DFT results

## AlInP$_{2}$ (space group No. 115), Pd incorporated on the Al sublattice, at the chemical-potential limit giving the lowest formation energy, Δμ(Pd) = -0.79 eV, Δμ(Al) = -1.14 eV (elemental references)
r2SCAN with HSE06 band edges results
remark: not checked against measurements
formation energy with Fermi level at valence band top (charge +3): 2.26 eV
formation energy with Fermi level at valence band top (charge +2): 1.81 eV
formation energy with Fermi level at valence band top (charge +1): 1.75 eV
formation energy with Fermi level at valence band top (charge 0): 2.16 eV
formation energy with Fermi level at valence band top (charge -1): 3.06 eV
formation energy with Fermi level at valence band top (charge -2): 4.71 eV